Ba2ZrTiO6 (P4/mmm), -0.75% uniaxial strain along [110] by MACE-MPA-0 (machine-learned potential) -> mean atomic volume 14.3 A^3/atom
BGaN<sub>2</sub> (R3m, No. 160) by HSE06@PBE -> theoretical lowest direct bandgap 4.785 eV